Calculated properties

Formula  Symmetry  Method  Remark  Energy relative to the composition-weighted average of Pb3SnS4 and Hg3SnS4 in their Cmmm forms [meV/atom]
Hg2PbSnS4  Cmmm, #65  r²SCAN  doubtful: the cell and its end members may not have kept one structure  26.24